First-principles data

[PET-OMat-S (machine-learned potential)] B2NP [Pmc21], +1.2% biaxial strain in the (001) plane: E_strained − E_unstrained = 4.448 meV/atom, mean in-plane normal stress in the tension-positive convention = 6.644 GPa
[r²SCAN] Al₃PAs₂ [#186], under uniaxial strain of -3% in the [1-100] direction: E_strained − E_unstrained = 7.869 meV/atom, uniaxial stress (tension positive) = -3.764 GPa
[GGA-PBEsol] AgInTe₂O₈ [#12], (001) in-plane biaxial strain of +1.5% (remark: doubtful: it relaxed to a cell whose proportions differ from the given one's by over 8%): E_strained − E_unstrained = 1.573 meV/atom, mean in-plane normal stress in the tension-positive convention = 1.054 GPa
[MACE-MPA-0 (machine-learned potential)] Cu₄ZrS₄ [#121], (110) in-plane biaxial strain of +0.8%: E_strained − E_unstrained = 0.970 meV/atom, mean in-plane normal stress in the tension-positive convention = 1.019 GPa
[r²SCAN] InAlPAs [#25], (001) in-plane biaxial strain of +1%: E_strained − E_unstrained = 1.564 meV/atom, mean in-plane normal stress in the tension-positive convention = 1.037 GPa
[HSE] In₄NAs₃ [#38], (001) in-plane biaxial strain of -0.75%: E_strained − E_unstrained = 0.763 meV/atom, mean in-plane normal stress in the tension-positive convention = -0.617 GPa
[bond-order (force field)] CdZn₃Te₄ [#160], +4.5% axial strain along [11-20] at fixed cross-section: E_strained − E_unstrained = 11.88 meV/atom, uniaxial stress (tension positive) = 2.948 GPa
[rigid-ion Morse (force field)] MgSc₂GeO₆ [#164], (0001) in-plane biaxial strain of -1.6%: E_strained − E_unstrained = 5.607 meV/atom, mean in-plane normal stress in the tension-positive convention = -4.745 GPa
[SevenNet-l3i5+D3(BJ) (machine-learned potential)] ScGaAl₂N₄ [#8], under uniaxial strain of -3% in the [001] direction: E_strained − E_unstrained = 6.592 meV/atom, uniaxial stress (tension positive) = -5.923 GPa
[r²SCAN+SOC] Ba₂PbF₆ [#71], (010)-plane biaxial strain: +1.6%, cell clamped out of plane: E_strained − E_unstrained = 4.327 meV/atom, mean in-plane normal stress in the tension-positive convention = 2.211 GPa
[EAM (force field)] bcc Ta, strained +2.25% in shear between [110] and [001]: E_strained − E_unstrained = 2.489 meV/atom, shear stress component = 1.982 GPa
[PET-OMat-S (machine-learned potential)] Nb₃CrC₄ [#221], (001) in-plane biaxial strain of -2%: E_strained − E_unstrained = 18.66 meV/atom, mean in-plane normal stress in the tension-positive convention = -14.14 GPa
[PBEsol+D3(BJ)] Rb₂SCl₆ [#225], under uniaxial strain of +1% in the [111] direction: E_strained − E_unstrained = 0.261 meV/atom, uniaxial stress (tension positive) = 0.334 GPa
[GGA-PBEsol] Ag2ZnSiS4 [Pc], +1.5% biaxial strain in the (010) plane: E_strained − E_unstrained = 2.921 meV/atom, mean in-plane normal stress in the tension-positive convention = 1.541 GPa
[r²SCAN] RhAl₃S₆ [#148], +1.6% axial strain along [0001] at fixed cross-section: E_strained − E_unstrained = 1.873 meV/atom, uniaxial stress (tension positive) = 2.142 GPa
[PET-MAD-S 1.6 (machine-learned potential)] Ra₂AuInO₄ [#123], (110)-plane biaxial strain: +1.5%, cell clamped out of plane: E_strained − E_unstrained = 4.810 meV/atom, mean in-plane normal stress in the tension-positive convention = 2.615 GPa
[MACE-MPA-0 (machine-learned potential)] In4As2NP [Cm], +2% uniaxial strain along [001]: E_strained − E_unstrained = 2.135 meV/atom, uniaxial stress (tension positive) = 1.402 GPa
[SevenNet-0 (machine-learned potential)] OsO₂ [#136], strained +3.6% in shear between [110] and [001]: E_strained − E_unstrained = 2.454 meV/atom, shear stress component = 2.016 GPa
[rigid-ion Morse (force field)] high-temperature hexagonal BaAl₂O₄, +3% axial strain along [0001] at fixed cross-section: E_strained − E_unstrained = 7.741 meV/atom, uniaxial stress (tension positive) = 5.493 GPa
[r²SCAN] zinc-blende InSb [F-43m], +4.5% biaxial strain in the (111) plane, other dimensions held: E_strained − E_unstrained = 41.54 meV/atom, mean in-plane normal stress in the tension-positive convention = 3.808 GPa
[PET-OMAD-S+D3(BJ) (machine-learned potential)] In₃GaP₃As [#6], (001)-plane biaxial strain: -2.25%, cell clamped out of plane: E_strained − E_unstrained = 12.84 meV/atom, mean in-plane normal stress in the tension-positive convention = -4.018 GPa
[LDA] MgZnO2 [R-3m], +1.6% uniaxial strain along [0001], other dimensions held: E_strained − E_unstrained = 2.599 meV/atom, uniaxial stress (tension positive) = 5.597 GPa
[vdW-DF-C09] CdZn2STe2 [I-4m2], +3% uniaxial strain along [001], other dimensions held: E_strained − E_unstrained = 5.463 meV/atom, uniaxial stress (tension positive) = 2.119 GPa
[r²SCAN+D3(BJ)] Cs2NaIrCl6 [Fm-3m], +1.6% uniaxial strain along [110]: E_strained − E_unstrained = 0.785 meV/atom, uniaxial stress (tension positive) = 0.577 GPa